Computed values

Compound, Symmetry, Functional, Remark, Result
Ta2ReS4Se2, P3m1, DFT (LDA), doubtful: it includes the strain energy of another functional's geometry, ΔHf -0.9 eV per atom
BAlPSb, I212121, DFT (PBEsol), -, calculated bandgap energy 0.2 eV